Ba3SrMg8 in P3m1, La substituting for Ba (next to 3 Ba, 12 Mg and 1 Sr), 1 in 9 | r2SCAN+SOC | average DOS within approximately ±0.4 eV of the Fermi level: 0.771 states/eV per atom
orthorhombic MgIrP in Pnma | DFT (r2SCAN) | lattice constant a: 6.391 Å | unit-cell edge length b: 3.879 Å | c: 7.166 Å
trigonal Ba₃Mg₂Cu₂Sb₄ in P3̄m1 | DSH | theoretical largest spacing between adjacent energy levels near the Fermi level: 0.790 eV | theoretical ε(lowest unoccupied) − ε(highest occupied): 0.790 eV
tetragonal MgSc₃Au₂ in P4/mmm, point defect V_Sc⁰ (13-fold site), 54-atom cell, μi = μi(pure element) | hybrid DFT (HSE06) (remark: doubtful: it includes the strain energy of another functional's geometry) | formation energy: 1.30 eV
SrPSe3 in P21/c, (100) surface, 11.5 Å film | HSE12 | CBM depth below vacuum: 2.82 eV
Ba2ThCu2Se5 in C2/m | hybrid DFT (HSE06) | smallest interatomic separation: 2.457 Å
orthorhombic Cd₃HgSeS₃ in Amm2 | DFT (r2SCAN) | mass density: 5.592 g cm⁻³ | average nearest-neighbor distance ⟨dNN⟩: 2.568 Å | lattice constant a: 4.217 Å | unit-cell edge length b: 8.437 Å | c: 11.90 Å | average distance from S to its 4 nearest neighbors: 2.561 Å
SrCaZn2As3 in P-1, neutral Ca-on-Sr antisite, 28-atom cell, from the pure elements | DFT (r2SCAN) | formation energy: 0.21 eV
Ag2In2STe3 in C2 | hybrid DFT (HSE06) | polycrystalline shear modulus in the Voigt-Reuss-Hill approximation: 15.24 GPa | polycrystalline Young's modulus (Hill): 40.83 GPa | ν_VRH: 0.339 | polycrystalline longitudinal elastic wave velocity vl: 3.329 km s⁻¹ | transverse wave speed cT in a polycrystalline solid: 1.642 km s⁻¹ | ΘD (elastic): 173.6 K
hexagonal AuCu₆Sn₅ in P6̄m2, point defect Snᵢ⁰, 36-atom cell, μi = μi(pure element) | PET-OMat-S (machine-learned potential) | formation energy: -0.10 eV
orthorhombic palladium phosphide sulfide (PdPS) in Pbcn | HSE06+D3(BJ) | theoretical largest spacing between adjacent energy levels near the Fermi level: 1.763 eV | theoretical ε(lowest unoccupied) − ε(highest occupied): 1.763 eV [experimental value: band gap = 1.4 eV (single crystal, 300 to 450 K, thermal gap, twice the activation energy, resistivity vs temperature)]
tetragonal V₆CrRu in P4/mmm | DFT (PBEsol) (remark: doubtful: two programs disagree under PBEsol) | real refractive index (589 nm): 3.810 | optical constant k at λ = 589 nm: 4.307 | real refractive index (193 nm): 0.854 | optical constant k at λ = 193 nm: 2.419